Relaxed structures from a DFT study of these cases:
- C on N's site with added H near the interface of pseudomorphic Al0.25Ga0.75N on GaN(0001)
- C on N's site near the interface of pseudomorphic Al0.25Ga0.75N on GaN(0001)

They can include metastable forms and reference structures, such as a clean host or a free molecule. Learned potentials proposed many of the starting structures, and made any amorphous part.

A periodic cell (Al20CGa140N159, charge -1), relaxed in r2SCAN:
320
Lattice="12.7344 0 0 0 11.0283 0 0 0 25.7721" pbc="T T T"
N -0.001 1.838 0.704
N 3.184 1.837 0.659
N 6.366 1.84 0.71
N 9.548 1.837 0.659
N 1.59 4.594 0.704
N 4.777 4.594 0.707
N 7.955 4.594 0.707
N 11.142 4.594 0.704
N -0.001 7.353 0.658
N 3.184 7.354 0.707
N 6.366 7.352 0.664
N 9.548 7.354 0.707
N 1.592 10.106 0.706
N 4.773 10.108 0.71
N 7.959 10.108 0.71
N 11.14 10.106 0.706
Ga 1.597 0.921 1.336
Ga 4.768 0.922 1.341
Ga 7.963 0.922 1.341
Ga 11.135 0.921 1.336
Ga 3.183 3.669 1.336
Ga 9.549 3.669 1.336
Ga 12.733 3.676 1.345
Ga 1.585 6.437 1.335
Ga 4.779 6.436 1.34
Ga 7.953 6.436 1.34
Ga 11.147 6.437 1.335
Ga -0.001 9.183 1.34
Ga 6.366 9.184 1.341
Ga 6.366 3.676 1.352
Ga 3.182 9.19 1.352
Ga 9.55 9.19 1.352
N 1.596 0.917 3.283
N 4.772 0.92 3.293
N 7.959 0.92 3.293
N 11.136 0.917 3.283
N 3.185 3.671 3.283
N 6.366 3.676 3.298
N 9.546 3.671 3.283
N 12.733 3.675 3.285
N 1.588 6.438 3.282
N 4.776 6.434 3.291
N 7.956 6.434 3.291
N 11.143 6.438 3.282
N 3.183 9.19 3.299
N 6.366 9.188 3.293
N 9.549 9.19 3.299
N 12.733 9.188 3.29
Ga -0.001 1.835 3.927
Ga 3.179 1.839 3.94
Ga 6.366 1.838 3.937
Ga 9.553 1.839 3.94
Ga 1.592 4.596 3.926
Ga 4.771 4.594 3.936
Ga 7.961 4.594 3.936
Ga 11.14 4.596 3.926
Ga -0.001 7.349 3.94
Ga 3.18 7.35 3.936
Ga 9.552 7.35 3.936
Ga 6.366 7.351 3.939
Ga 1.589 10.11 3.937
Ga 4.774 10.11 3.937
Ga 7.958 10.11 3.937
Ga 11.143 10.11 3.937
N -0.001 1.824 5.856
N 3.18 1.839 5.889
N 6.366 1.838 5.888
N 9.553 1.839 5.889
N 1.601 4.601 5.856
N 4.775 4.595 5.885
N 7.957 4.595 5.885
N 11.131 4.601 5.856
N -0.001 7.347 5.888
N 3.184 7.352 5.885
N 6.366 7.354 5.889
N 9.548 7.353 5.885
N 1.591 10.105 5.886
N 4.775 10.111 5.888
N 7.957 10.111 5.888
N 11.141 10.105 5.886
Ga 1.579 0.921 6.533
Ga 4.77 0.923 6.53
Ga 7.962 0.923 6.53
Ga 11.152 0.921 6.533
Ga 3.172 3.682 6.533
Ga 6.366 3.678 6.529
Ga 9.56 3.682 6.533
Ga 1.591 6.42 6.533
Ga 4.772 6.432 6.528
Ga 7.959 6.432 6.528
Ga 11.14 6.421 6.533
Ga -0.001 9.184 6.53
Ga 3.181 9.189 6.529
Ga 6.366 9.193 6.528
Ga 9.551 9.189 6.529
Ga 12.733 3.675 6.553
N 1.6 0.889 8.483
N 4.776 0.922 8.483
N 7.956 0.922 8.483
N 11.132 0.889 8.483
N 3.209 3.681 8.482
N 6.366 3.678 8.483
N 9.523 3.681 8.482
C 12.733 3.674 8.488
N 4.78 6.435 8.482
N 7.952 6.435 8.482
N 1.611 6.452 8.482
N 11.121 6.452 8.482
N 3.193 9.189 8.484
N 6.366 9.194 8.482
N 9.539 9.189 8.484
N 12.733 9.181 8.483
Ga 3.17 1.844 9.108
Ga 6.366 1.841 9.115
Ga 9.562 1.844 9.108
Ga -0.001 1.854 9.114
Ga 1.573 4.584 9.114
Ga 4.776 4.596 9.118
Ga 7.956 4.596 9.118
Ga 11.158 4.584 9.114
Ga -0.001 7.335 9.109
Ga 3.187 7.352 9.118
Ga 6.366 7.355 9.115
Ga 9.545 7.353 9.118
Ga 1.592 10.1 9.117
Ga 4.775 10.116 9.116
Ga 7.957 10.116 9.116
Ga 11.14 10.1 9.116
N -0.001 1.814 11.101
N 3.182 1.838 11.071
N 6.366 1.837 11.076
N 9.55 1.838 11.071
N 1.61 4.605 11.101
N 4.776 4.597 11.079
N 7.956 4.597 11.079
N 11.122 4.605 11.101
N -0.001 7.348 11.071
N 3.188 7.352 11.079
N 6.366 7.354 11.072
N 9.544 7.352 11.079
N 1.591 10.103 11.079
N 4.778 10.113 11.076
N 7.954 10.113 11.076
N 11.141 10.103 11.079
Ga 1.591 0.916 11.711
Ga 4.77 0.923 11.707
Ga 7.962 0.923 11.707
Ga 11.141 0.916 11.711
Ga 3.183 3.676 11.712
Ga 6.366 3.677 11.7
Ga 9.549 3.676 11.712
Ga 12.733 3.675 11.672
Ga 1.592 6.433 11.712
Ga 4.776 6.433 11.711
Ga 7.956 6.433 11.711
Ga 11.14 6.433 11.712
Ga -0.001 9.183 11.707
Ga 3.184 9.189 11.7
Ga 6.366 9.19 11.71
Ga 9.548 9.189 11.7
N 12.733 3.675 13.644
N 1.626 0.934 13.68
N 4.744 0.936 13.674
N 7.987 0.936 13.674
N 11.106 0.933 13.68
N 3.187 3.638 13.68
N 9.545 3.638 13.68
N 6.366 3.676 13.653
N 1.56 6.455 13.681
N 4.806 6.451 13.676
N 7.926 6.451 13.676
N 11.172 6.456 13.681
N 3.184 9.19 13.652
N 6.366 9.154 13.674
N 9.547 9.19 13.652
N 12.733 9.154 13.675
Ga -0.001 1.84 14.276
Al 3.184 1.837 14.275
Ga 6.366 1.838 14.284
Al 9.549 1.837 14.275
Ga 1.588 4.593 14.276
Ga 4.774 4.594 14.286
Ga 7.958 4.594 14.286
Ga 11.144 4.593 14.276
Al -0.001 7.353 14.275
Ga 3.183 7.352 14.286
Al 6.366 7.352 14.274
Ga 9.55 7.352 14.286
Ga 1.591 10.108 14.285
Ga 4.774 10.11 14.285
Ga 7.958 10.11 14.285
Ga 11.141 10.108 14.285
N 3.184 1.837 16.172
N 9.548 1.837 16.172
N -0.001 1.873 16.242
N 6.366 1.873 16.246
N 1.56 4.577 16.242
N 4.806 4.578 16.247
N 7.926 4.577 16.247
N 11.172 4.577 16.242
N -0.001 7.352 16.172
N 3.184 7.388 16.247
N 6.366 7.353 16.171
N 9.548 7.388 16.247
N 1.622 10.09 16.247
N 4.744 10.091 16.246
N 7.988 10.091 16.246
N 11.11 10.09 16.247
Ga 1.596 0.922 16.842
Ga 4.769 0.922 16.846
Ga 7.963 0.922 16.846
Ga 11.136 0.922 16.842
Ga 3.181 3.669 16.843
Al 6.366 3.676 16.842
Ga 9.55 3.669 16.843
Al 12.733 3.675 16.837
Ga 1.585 6.435 16.843
Ga 4.78 6.437 16.846
Ga 7.952 6.436 16.846
Ga 11.147 6.435 16.843
Al 3.182 9.19 16.842
Ga 6.366 9.183 16.845
Al 9.549 9.19 16.842
Ga 12.733 9.183 16.846
N 6.366 3.675 18.735
N 12.733 3.676 18.732
N 3.183 9.19 18.735
N 9.549 9.19 18.735
N 1.624 0.938 18.803
N 4.741 0.937 18.805
N 7.99 0.938 18.805
N 11.108 0.938 18.803
N 3.182 3.638 18.803
N 9.549 3.638 18.803
N 1.558 6.452 18.803
N 4.808 6.452 18.805
N 7.924 6.452 18.805
N 11.174 6.452 18.803
N 6.366 9.152 18.805
N 12.733 9.152 18.805
Ga -0.001 1.844 19.405
Al 3.182 1.838 19.405
Ga 6.366 1.844 19.407
Al 9.55 1.838 19.405
Ga 1.585 4.591 19.405
Ga 4.779 4.591 19.406
Ga 7.952 4.591 19.406
Ga 11.147 4.591 19.405
Al -0.001 7.352 19.404
Ga 3.182 7.358 19.406
Al 6.366 7.352 19.407
Ga 9.55 7.358 19.406
Ga 1.596 10.106 19.406
Ga 4.769 10.105 19.407
Ga 7.963 10.106 19.407
Ga 11.136 10.106 19.406
N 3.183 1.838 21.294
N 9.549 1.838 21.294
N -0.001 7.352 21.294
N 6.366 7.352 21.296
N -0.001 1.876 21.363
N 6.366 1.876 21.365
N 1.558 4.575 21.363
N 4.807 4.576 21.365
N 7.925 4.576 21.365
N 11.174 4.576 21.363
N 3.183 7.39 21.364
N 9.549 7.39 21.364
N 1.624 10.09 21.364
N 4.742 10.09 21.365
N 7.99 10.09 21.365
N 11.108 10.09 21.364
Ga 1.597 0.922 21.969
Ga 4.768 0.922 21.97
Ga 7.964 0.922 21.97
Ga 11.135 0.922 21.968
Ga 3.182 3.668 21.969
Al 6.366 3.676 21.97
Ga 9.549 3.668 21.969
Al 12.733 3.676 21.969
Ga 1.584 6.437 21.968
Ga 4.781 6.437 21.97
Ga 7.951 6.437 21.97
Ga 11.148 6.437 21.968
Ga -0.001 9.182 21.968
Al 3.182 9.19 21.97
Ga 6.366 9.182 21.971
Al 9.549 9.19 21.97
N 1.626 0.939 23.923
N 4.74 0.938 23.924
N 7.992 0.939 23.924
N 11.106 0.938 23.923
N 3.183 3.635 23.923
N 9.549 3.635 23.923
N 6.366 3.675 23.861
N 12.733 3.676 23.859
N 1.556 6.453 23.923
N 4.81 6.453 23.924
N 7.922 6.453 23.924
N 11.176 6.454 23.923
N 6.366 9.15 23.926
N 12.733 9.15 23.922
N 3.183 9.19 23.861
N 9.549 9.19 23.861
Ga -0.001 1.842 24.529
Al 3.183 1.837 24.538
Ga 6.366 1.842 24.532
Al 9.549 1.837 24.538
Ga 1.587 4.593 24.529
Ga 4.778 4.593 24.531
Ga 7.954 4.593 24.531
Ga 11.145 4.593 24.529
Al -0.001 7.352 24.537
Ga 3.183 7.357 24.531
Al 6.366 7.352 24.541
Ga 9.549 7.357 24.531
Ga 1.594 10.106 24.53
Ga 4.77 10.107 24.533
Ga 7.962 10.107 24.533
Ga 11.137 10.106 24.53

A periodic cell (Al20CGa140N159, net moment 1 μB), relaxed in r2SCAN:
320
Lattice="12.7344 0 0 0 11.0283 0 0 0 25.7721" pbc="T T T"
N 0 1.837 0.706
N 3.185 1.836 0.661
N 6.367 1.839 0.711
N 9.549 1.836 0.662
N 1.593 4.594 0.706
N 4.78 4.594 0.708
N 7.957 4.593 0.71
N 11.144 4.593 0.707
N 0 7.352 0.661
N 3.186 7.354 0.708
N 6.368 7.351 0.666
N 9.551 7.353 0.71
N 1.594 10.105 0.708
N 4.775 10.108 0.711
N 7.961 10.107 0.712
N 11.141 10.105 0.708
Ga 1.599 0.919 1.329
Ga 4.77 0.921 1.336
Ga 7.964 0.921 1.336
Ga 11.135 0.919 1.33
Ga 0.001 3.675 1.339
Ga 3.186 3.668 1.329
Ga 6.368 3.675 1.348
Ga 9.55 3.668 1.332
Ga 1.588 6.438 1.329
Ga 4.781 6.435 1.335
Ga 7.954 6.434 1.336
Ga 11.149 6.436 1.332
Ga 0 9.183 1.335
Ga 3.184 9.19 1.347
Ga 6.367 9.183 1.337
Ga 9.551 9.188 1.348
N 1.598 0.916 3.282
N 4.774 0.92 3.292
N 7.96 0.918 3.293
N 11.136 0.915 3.283
N 0.003 3.674 3.286
N 3.19 3.671 3.281
N 6.369 3.675 3.3
N 9.55 3.67 3.286
N 1.592 6.439 3.282
N 4.779 6.433 3.291
N 7.959 6.432 3.293
N 11.146 6.434 3.287
N 0 9.187 3.291
N 3.184 9.191 3.299
N 6.367 9.187 3.293
N 9.55 9.186 3.3
Ga -0.001 1.831 3.91
Ga 3.182 1.839 3.93
Ga 6.367 1.836 3.929
Ga 9.552 1.836 3.931
Ga 1.599 4.598 3.911
Ga 4.775 4.595 3.928
Ga 7.962 4.593 3.929
Ga 11.145 4.592 3.915
Ga 0.002 7.35 3.931
Ga 9.554 7.347 3.929
Ga 3.185 7.351 3.928
Ga 6.368 7.351 3.933
Ga 1.591 10.11 3.928
Ga 4.776 10.11 3.929
Ga 7.959 10.107 3.93
Ga 11.143 10.107 3.927
N 12.73 1.82 5.85
N 1.607 4.604 5.848
N 3.179 1.841 5.887
N 6.366 1.837 5.886
N 9.55 1.835 5.888
N 4.779 4.596 5.885
N 7.963 4.592 5.887
N 11.14 4.592 5.862
N 0.002 7.348 5.888
N 9.555 7.344 5.888
N 3.188 7.356 5.883
N 6.371 7.352 5.888
N 1.59 10.109 5.886
N 4.776 10.112 5.886
N 7.96 10.106 5.887
N 11.141 10.103 5.883
Ga 1.58 0.924 6.516
Ga 4.77 0.923 6.522
Ga 7.957 0.917 6.521
Ga 11.145 0.915 6.518
Ga 0.017 3.666 6.504
Ga 3.178 3.684 6.518
Ga 6.367 3.675 6.521
Ga 9.559 3.674 6.521
Ga 1.598 6.428 6.519
Ga 4.776 6.434 6.521
Ga 7.961 6.429 6.521
Ga 11.149 6.418 6.519
Ga -0.001 9.186 6.521
Ga 3.183 9.193 6.521
Ga 6.366 9.191 6.522
Ga 9.551 9.184 6.52
N 1.571 0.929 8.476
N 4.763 0.928 8.478
N 7.946 0.914 8.478
N 11.113 0.884 8.476
C 0.026 3.677 8.456
N 3.192 3.689 8.477
N 6.364 3.676 8.479
N 9.538 3.67 8.48
N 4.779 6.442 8.478
N 7.958 6.428 8.479
N 11.148 6.416 8.481
N 1.615 6.468 8.476
N 3.183 9.21 8.479
N 6.362 9.193 8.478
N 9.543 9.172 8.48
N 12.728 9.187 8.478
Ga 6.357 1.838 9.116
Ga 9.539 1.827 9.114
Ga 12.678 1.819 9.133
Ga 3.166 1.853 9.112
Ga 1.59 4.63 9.124
Ga 4.774 4.605 9.118
Ga 7.949 4.594 9.121
Ga 0.008 7.347 9.114
Ga 9.545 7.34 9.121
Ga 3.193 7.37 9.118
Ga 6.368 7.356 9.115
Ga 1.58 10.111 9.117
Ga 4.774 10.121 9.116
Ga 7.953 10.106 9.116
Ga 11.132 10.09 9.12
Ga 11.113 4.583 9.162
N 3.177 1.843 11.067
N 6.363 1.837 11.072
N 9.544 1.835 11.069
N 12.722 1.823 11.091
N 1.605 4.611 11.094
N 4.774 4.601 11.073
N 7.958 4.595 11.075
N 11.125 4.599 11.103
N 9.55 7.346 11.075
N 0 7.352 11.069
N 3.187 7.358 11.075
N 6.368 7.354 11.068
N 1.586 10.112 11.072
N 4.777 10.115 11.072
N 7.954 10.109 11.072
N 11.139 10.105 11.075
Ga 1.59 0.921 11.715
Ga 4.768 0.924 11.711
Ga 7.954 0.918 11.713
Ga 11.13 0.914 11.723
Ga 0.007 3.677 11.695
Ga 3.184 3.679 11.716
Ga 6.363 3.676 11.703
Ga 9.54 3.667 11.726
Ga 1.594 6.442 11.721
Ga 4.777 6.437 11.714
Ga 7.955 6.433 11.716
Ga 11.145 6.44 11.723
Ga 3.183 9.196 11.702
Ga 6.364 9.19 11.712
Ga 9.546 9.188 11.704
Ga 12.732 9.189 11.714
N -0.001 3.676 13.647
N 6.365 3.676 13.649
N 3.182 9.193 13.649
N 9.547 9.189 13.65
N 1.621 0.938 13.674
N 4.741 0.938 13.671
N 7.986 0.936 13.672
N 11.105 0.935 13.679
N 3.184 3.641 13.676
N 9.546 3.638 13.681
N 1.56 6.457 13.679
N 4.805 6.452 13.673
N 7.926 6.45 13.674
N 11.172 6.454 13.679
N 6.364 9.155 13.671
N 12.732 9.156 13.673
Al 3.182 1.839 14.278
Ga 6.364 1.839 14.289
Al 9.546 1.836 14.282
Ga 12.731 1.839 14.288
Ga 1.59 4.596 14.287
Ga 4.774 4.596 14.291
Ga 7.955 4.595 14.293
Ga 11.142 4.594 14.288
Al 0 7.355 14.281
Ga 3.184 7.356 14.291
Al 6.365 7.353 14.277
Ga 9.548 7.352 14.293
Ga 1.59 10.11 14.29
Ga 4.773 10.111 14.289
Ga 7.956 10.109 14.29
Ga 11.139 10.107 14.292
N 3.182 1.838 16.171
N 9.548 1.837 16.174
N 6.365 1.874 16.245
N 12.732 1.874 16.244
N 1.559 4.578 16.244
N 4.805 4.578 16.246
N 7.926 4.578 16.247
N 11.172 4.577 16.245
N 3.183 7.389 16.246
N 6.366 7.353 16.17
N 9.549 7.388 16.247
N 12.733 7.353 16.173
N 1.621 10.092 16.246
N 4.743 10.092 16.244
N 7.988 10.091 16.245
N 11.11 10.09 16.247
Ga 1.596 0.923 16.849
Ga 4.767 0.923 16.85
Ga 11.135 0.922 16.85
Ga 3.182 3.67 16.849
Al 6.365 3.676 16.846
Al 12.733 3.676 16.844
Ga 1.585 6.437 16.849
Ga 11.147 6.436 16.85
Al 3.182 9.191 16.846
Ga 6.365 9.183 16.85
Al 9.548 9.19 16.847
Ga 7.962 0.922 16.851
Ga 9.549 3.669 16.85
Ga 4.78 6.437 16.85
Ga 7.951 6.437 16.851
Ga 12.733 9.184 16.851
N 6.366 3.676 18.737
N 12.733 3.676 18.735
N 3.182 9.191 18.736
N 9.549 9.19 18.737
N 1.624 0.938 18.805
N 4.741 0.938 18.805
N 7.99 0.938 18.806
N 11.108 0.938 18.806
N 3.182 3.638 18.805
N 9.549 3.638 18.806
N 1.558 6.452 18.805
N 4.808 6.452 18.806
N 7.925 6.452 18.806
N 11.174 6.452 18.806
N 6.366 9.152 18.805
N 12.733 9.152 18.806
Ga -0.001 1.845 19.41
Al 3.183 1.838 19.409
Ga 6.366 1.844 19.411
Al 9.55 1.838 19.409
Ga 1.585 4.591 19.41
Ga 4.78 4.592 19.41
Ga 7.952 4.591 19.411
Ga 11.147 4.591 19.41
Al -0.001 7.352 19.409
Ga 3.183 7.359 19.41
Al 6.366 7.352 19.41
Ga 9.55 7.358 19.411
Ga 1.597 10.106 19.41
Ga 4.769 10.106 19.411
Ga 7.963 10.105 19.411
Ga 11.135 10.106 19.411
N 3.183 1.837 21.297
N 9.55 1.837 21.297
N 0 7.352 21.297
N 6.367 7.352 21.298
N -0.001 1.875 21.366
N 6.367 1.876 21.367
N 1.558 4.575 21.366
N 4.808 4.576 21.367
N 7.925 4.576 21.367
N 11.175 4.575 21.367
N 3.184 7.39 21.367
N 9.55 7.39 21.367
N 1.624 10.09 21.367
N 4.742 10.09 21.367
N 7.991 10.09 21.368
N 11.108 10.089 21.367
Ga 1.598 0.922 21.97
Ga 4.769 0.922 21.971
Ga 7.965 0.922 21.972
Ga 11.135 0.922 21.971
Al -0.001 3.676 21.971
Ga 3.183 3.668 21.97
Al 6.367 3.675 21.972
Ga 9.55 3.668 21.971
Ga 1.585 6.437 21.97
Ga 4.782 6.437 21.971
Ga 7.952 6.436 21.972
Ga 11.148 6.436 21.971
Ga -0.001 9.182 21.97
Al 3.183 9.19 21.972
Ga 6.366 9.182 21.973
Al 9.55 9.19 21.972
N 1.627 0.938 23.925
N 4.741 0.938 23.927
N 7.993 0.938 23.927
N 11.107 0.938 23.926
N 3.184 3.635 23.925
N 9.55 3.635 23.926
N 0 3.675 23.863
N 6.367 3.675 23.864
N 1.557 6.453 23.926
N 4.811 6.453 23.927
N 7.924 6.452 23.927
N 11.177 6.453 23.926
N 0 9.149 23.925
N 6.367 9.149 23.928
N 3.184 9.19 23.863
N 9.55 9.189 23.864
Ga 0 1.841 24.527
Al 3.184 1.837 24.536
Ga 6.367 1.841 24.531
Al 9.55 1.837 24.537
Ga 1.589 4.592 24.527
Ga 4.78 4.592 24.529
Ga 7.955 4.592 24.53
Ga 11.146 4.592 24.528
Al 0 7.352 24.536
Ga 3.185 7.356 24.529
Al 6.367 7.351 24.54
Ga 9.55 7.356 24.53
Ga 1.596 10.105 24.528
Ga 4.772 10.106 24.531
Ga 7.963 10.106 24.531
Ga 11.139 10.105 24.529

A periodic cell (Al20CGa140N159, charge +1), relaxed in r2SCAN:
320
Lattice="12.7344 0 0 0 11.0283 0 0 0 25.7721" pbc="T T T"
N 0.001 1.831 0.709
N 3.186 1.831 0.664
N 6.368 1.834 0.714
N 9.55 1.831 0.665
N 1.593 4.589 0.708
N 4.78 4.589 0.711
N 7.958 4.588 0.713
N 11.144 4.588 0.71
N 0.001 7.347 0.664
N 3.187 7.349 0.711
N 6.37 7.346 0.669
N 9.552 7.347 0.713
N 1.595 10.1 0.711
N 4.776 10.102 0.714
N 7.962 10.102 0.714
N 11.142 10.099 0.711
Ga 1.6 0.915 1.326
Ga 4.772 0.916 1.333
Ga 7.965 0.915 1.333
Ga 11.136 0.914 1.327
Ga 0.003 3.669 1.335
Ga 3.188 3.663 1.326
Ga 6.369 3.67 1.345
Ga 9.552 3.662 1.328
Ga 1.589 6.432 1.327
Ga 4.782 6.43 1.332
Ga 7.956 6.429 1.334
Ga 11.151 6.43 1.329
Ga 0.001 9.178 1.331
Ga 3.185 9.185 1.344
Ga 6.369 9.178 1.334
Ga 9.552 9.183 1.345
N 1.597 0.912 3.284
N 4.773 0.915 3.293
N 7.96 0.913 3.294
N 11.135 0.91 3.284
N 0.002 3.669 3.287
N 3.189 3.666 3.283
N 6.368 3.67 3.301
N 9.549 3.665 3.288
N 1.592 6.434 3.283
N 4.778 6.429 3.292
N 7.958 6.427 3.295
N 11.146 6.429 3.289
N 0 9.182 3.292
N 3.184 9.186 3.3
N 6.367 9.182 3.294
N 9.55 9.181 3.301
Ga 3.181 1.834 3.927
Ga 6.366 1.831 3.927
Ga 9.55 1.829 3.929
Ga 12.732 1.826 3.908
Ga 1.598 4.593 3.909
Ga 4.774 4.59 3.925
Ga 7.961 4.588 3.926
Ga 11.143 4.586 3.912
Ga 0.002 7.345 3.928
Ga 3.184 7.347 3.925
Ga 6.367 7.346 3.93
Ga 9.553 7.342 3.927
Ga 1.59 10.105 3.925
Ga 4.776 10.105 3.927
Ga 7.958 10.102 3.927
Ga 11.143 10.102 3.925
N 1.607 4.599 5.849
N 3.18 1.836 5.886
N 6.367 1.832 5.886
N 9.552 1.83 5.888
N 12.731 1.816 5.85
N 4.779 4.592 5.884
N 7.963 4.587 5.887
N 11.137 4.589 5.862
N 0.004 7.343 5.888
N 6.372 7.347 5.888
N 9.556 7.339 5.888
N 3.189 7.352 5.884
N 1.591 10.104 5.885
N 4.778 10.107 5.886
N 7.961 10.101 5.887
N 11.143 10.098 5.884
Ga 1.584 0.919 6.516
Ga 4.773 0.917 6.521
Ga 7.959 0.911 6.522
Ga 11.148 0.91 6.52
Ga 0.018 3.662 6.515
Ga 3.18 3.678 6.518
Ga 6.368 3.669 6.521
Ga 9.559 3.668 6.523
Ga 1.601 6.422 6.521
Ga 4.779 6.43 6.521
Ga 7.962 6.424 6.522
Ga 11.151 6.415 6.521
Ga 0.002 9.182 6.521
Ga 3.186 9.189 6.521
Ga 6.368 9.187 6.522
Ga 9.554 9.18 6.521
N 1.575 0.923 8.474
N 4.763 0.923 8.477
N 7.946 0.909 8.477
N 11.116 0.88 8.476
C 0.017 3.672 8.46
N 3.192 3.682 8.475
N 6.361 3.672 8.478
N 9.534 3.666 8.479
N 4.779 6.438 8.477
N 7.957 6.423 8.478
N 11.145 6.416 8.479
N 1.614 6.46 8.477
N 3.183 9.206 8.478
N 6.362 9.188 8.477
N 9.543 9.168 8.479
N 12.729 9.182 8.478
Ga 3.165 1.848 9.117
Ga 6.355 1.834 9.121
Ga 9.537 1.823 9.119
Ga 12.681 1.822 9.136
Ga 1.58 4.618 9.129
Ga 4.77 4.604 9.123
Ga 7.945 4.592 9.128
Ga 0.005 7.342 9.12
Ga 9.54 7.337 9.128
Ga 3.19 7.365 9.124
Ga 6.365 7.353 9.12
Ga 1.578 10.105 9.123
Ga 4.772 10.117 9.122
Ga 7.95 10.102 9.122
Ga 11.13 10.085 9.126
Ga 11.116 4.576 9.159
N 3.176 1.839 11.066
N 6.362 1.832 11.072
N 9.544 1.831 11.069
N 12.722 1.816 11.09
N 1.605 4.607 11.094
N 4.773 4.597 11.073
N 7.957 4.591 11.075
N 11.122 4.596 11.098
N -0.001 7.348 11.069
N 6.368 7.349 11.068
N 9.549 7.342 11.074
N 3.187 7.354 11.075
N 1.586 10.108 11.072
N 4.777 10.111 11.072
N 7.954 10.104 11.072
N 11.139 10.1 11.075
Ga 1.592 0.917 11.723
Ga 4.768 0.919 11.718
Ga 7.954 0.913 11.72
Ga 11.131 0.91 11.73
Ga 0.008 3.672 11.702
Ga 3.185 3.674 11.724
Ga 6.363 3.67 11.711
Ga 9.541 3.661 11.732
Ga 1.596 6.436 11.728
Ga 4.777 6.433 11.721
Ga 7.955 6.428 11.724
Ga 11.147 6.435 11.73
Ga 3.185 9.191 11.71
Ga 6.364 9.185 11.72
Ga 9.546 9.184 11.712
Ga 12.732 9.185 11.721
N 12.732 3.672 13.648
N 1.621 0.933 13.675
N 4.741 0.934 13.672
N 7.985 0.932 13.674
N 11.104 0.93 13.681
N 3.183 3.636 13.677
N 9.545 3.633 13.681
N 6.364 3.672 13.651
N 4.804 6.448 13.674
N 7.926 6.446 13.675
N 11.172 6.449 13.68
N 1.56 6.452 13.681
N 3.181 9.189 13.65
N 6.364 9.15 13.673
N 9.547 9.184 13.652
N 12.732 9.152 13.674
Al 3.181 1.835 14.285
Ga 6.363 1.834 14.297
Al 9.545 1.831 14.289
Ga 12.73 1.835 14.295
Ga 1.589 4.593 14.295
Ga 4.773 4.592 14.298
Ga 7.954 4.591 14.3
Ga 11.141 4.589 14.296
Al 6.364 7.349 14.284
Ga 9.547 7.348 14.3
Al -0.001 7.35 14.288
Ga 3.183 7.352 14.299
Ga 1.589 10.106 14.298
Ga 4.772 10.107 14.296
Ga 7.955 10.104 14.297
Ga 11.138 10.103 14.299
N 3.182 1.834 16.174
N 9.547 1.833 16.177
N 6.365 1.869 16.248
N 12.732 1.869 16.247
N 1.559 4.573 16.247
N 4.805 4.574 16.249
N 7.925 4.573 16.25
N 11.171 4.573 16.247
N 6.366 7.348 16.173
N 12.733 7.349 16.176
N 3.183 7.385 16.249
N 9.549 7.383 16.25
N 1.621 10.087 16.248
N 4.743 10.088 16.247
N 7.988 10.087 16.248
N 11.109 10.086 16.25
Ga 1.596 0.919 16.855
Ga 4.767 0.918 16.856
Ga 7.962 0.918 16.857
Ga 11.134 0.918 16.856
Ga 3.181 3.665 16.855
Al 6.365 3.671 16.852
Ga 9.549 3.664 16.856
Al 12.733 3.672 16.85
Ga 1.585 6.432 16.855
Ga 4.78 6.433 16.856
Ga 7.95 6.432 16.857
Ga 11.147 6.432 16.856
Al 3.182 9.187 16.852
Ga 6.365 9.179 16.856
Al 9.548 9.186 16.852
Ga 12.733 9.179 16.857
N 6.366 3.671 18.741
N 12.733 3.671 18.739
N 3.182 9.186 18.74
N 9.549 9.185 18.741
N 1.623 0.933 18.809
N 4.741 0.933 18.809
N 7.99 0.933 18.81
N 11.108 0.933 18.81
N 3.182 3.633 18.809
N 9.549 3.633 18.81
N 1.558 6.447 18.809
N 4.808 6.448 18.81
N 7.925 6.447 18.81
N 11.174 6.447 18.81
N -0.001 9.148 18.81
N 6.366 9.147 18.809
Ga -0.001 1.84 19.414
Al 3.183 1.833 19.413
Ga 6.366 1.84 19.415
Al 9.549 1.833 19.413
Ga 1.585 4.587 19.414
Ga 4.78 4.587 19.414
Ga 7.952 4.587 19.415
Ga 11.147 4.587 19.414
Al -0.001 7.347 19.413
Al 6.366 7.347 19.414
Ga 3.183 7.354 19.414
Ga 9.55 7.354 19.415
Ga 1.597 10.101 19.414
Ga 4.769 10.101 19.415
Ga 7.963 10.101 19.415
Ga 11.135 10.101 19.415
N 3.184 1.833 21.301
N 9.55 1.832 21.302
N 0 7.346 21.301
N 6.367 7.347 21.302
N 0 1.87 21.371
N 6.367 1.871 21.372
N 1.559 4.571 21.371
N 4.808 4.571 21.371
N 7.926 4.571 21.372
N 11.175 4.571 21.371
N 3.184 7.385 21.371
N 9.55 7.384 21.372
N 1.625 10.085 21.371
N 4.743 10.085 21.371
N 7.991 10.085 21.372
N 11.109 10.084 21.371
Ga 1.598 0.917 21.971
Ga 4.769 0.917 21.973
Ga 7.965 0.917 21.973
Ga 11.136 0.917 21.972
Al 0 3.67 21.973
Ga 3.184 3.663 21.971
Al 6.367 3.67 21.974
Ga 9.55 3.663 21.972
Ga 1.586 6.431 21.971
Ga 4.782 6.432 21.973
Ga 7.952 6.431 21.973
Ga 11.149 6.431 21.972
Ga 0 9.177 21.971
Al 3.184 9.185 21.973
Ga 6.367 9.177 21.974
Al 9.55 9.184 21.974
N 1.627 0.933 23.929
N 4.742 0.933 23.93
N 7.993 0.932 23.931
N 11.107 0.932 23.93
N 3.185 3.63 23.929
N 9.55 3.63 23.93
N 0 3.67 23.866
N 6.368 3.67 23.868
N 1.558 6.448 23.929
N 4.811 6.448 23.93
N 7.924 6.447 23.932
N 11.177 6.448 23.93
N 0 9.144 23.929
N 6.367 9.144 23.932
N 3.184 9.185 23.867
N 9.55 9.184 23.868
Ga 0 1.835 24.525
Al 3.185 1.832 24.535
Ga 6.367 1.836 24.529
Al 9.55 1.831 24.536
Ga 1.589 4.588 24.525
Ga 4.78 4.588 24.527
Ga 7.955 4.587 24.528
Ga 11.146 4.587 24.526
Al 0.001 7.346 24.535
Al 6.368 7.346 24.539
Ga 9.551 7.35 24.529
Ga 3.185 7.351 24.527
Ga 1.596 10.101 24.527
Ga 4.772 10.102 24.529
Ga 7.963 10.101 24.53
Ga 11.139 10.1 24.527
